When a (001)-oriented film of indium (about 12 Å thick, with Mg for the outermost In) is calculated with PBE (remark: doubtful), the DOS near EF (about ±0.2 eV) is 0.420 states/eV per atom.

When the (110) B2 CoFe surface (4.0 Å film) is calculated with LDA, the DOS near EF (about ±0.2 eV) is 0.689 states/eV per atom, the near-EF spin polarization is -47.26 % and the highest spin magnetic moment among all atomic sites is 2.735 Bohr magnetons.

When the (100) surface of Hf4PtCd (space group C2/m) (11.3 Å film) is calculated with r2SCAN, the DOS near EF (about ±0.2 eV) is 0.960 states/eV per atom.

We ran PBEsol on a (101)-oriented film of BaCu2As2 (about 8 Å thick (on the ordered crystal's own axes), with P for the outermost As) and found that its DOS near EF (about ±0.2 eV) is 0.358 states/eV per atom.

When the (0001) surface of Au2InGa2 (space group P63/mmc) (6.6 Å film) is calculated with PBE, the DOS near EF (about ±0.2 eV) is 0.405 states/eV per atom.

We ran vdW-DF-cx on monoclinic WMoVS6 (space group No. 8) and found that its DOS near EF (about ±0.2 eV) is 0.380 states/eV per atom.

We ran PW91 on the (10-11) rhombohedral AgAl surface (space group No. 166) (5.1 Å film) (remark: doubtful) and found that its DOS near EF (about ±0.2 eV) is 0.355 states/eV per atom.

We ran r2SCAN on the (110) surface of MnNiAs (space group F-43m) (10.0 Å film) and found that its DOS near EF (about ±0.2 eV) is 0.402 states/eV per atom and its highest spin magnetic moment among all atomic sites is 4.094 Bohr magnetons.

When the (010) surface of Zr2CSi (space group Pmc21) (10.1 Å film) is calculated with PBEsol, the DOS near EF (about ±0.2 eV) is 0.473 states/eV per atom.

When a (001) film of TaC (about 11 Å thick, with Nb for the outermost Ta) is calculated with r2SCAN, the DOS near EF (about ±0.2 eV) is 0.314 states/eV per atom.

We ran PW91 on alpha-Ti (space group P63/mmc) and found that its DOS near EF (about ±0.2 eV) is 1.097 states/eV per atom and its mean magnitude of the group velocity on the Fermi surface is 2.706 10⁵ m/s.

When a freestanding sheet of trigonal SnSTe (space group No. 156) (1 layer) is calculated with PBEsol+D3, the DOS near EF (about ±0.2 eV) is 0.384 states/eV per atom.

We ran r2SCAN+D3(BJ)-ATM on δ-AuSn (space group No. 194) and found that its DOS near EF (about ±0.2 eV) is 0.316 states/eV per atom and its mean magnitude of the group velocity on the Fermi surface is 11.81 10⁵ m/s.

When the (111) vacancy-ordered double perovskite Rb2WCl6 surface (17.0 Å film) is calculated with PBE, the DOS near EF (about ±0.2 eV) is 1.223 states/eV per atom.

When the (010) orthorhombic AgInSn surface (space group No. 38) (3.5 Å film) is calculated with PBEsol, the DOS near EF (about ±0.2 eV) is 0.641 states/eV per atom.

When a sheet of TaWSe4 (space group Cm) (2 layers) is calculated with PBE+D3(BJ), the DOS near EF (about ±0.2 eV) is 0.559 states/eV per atom.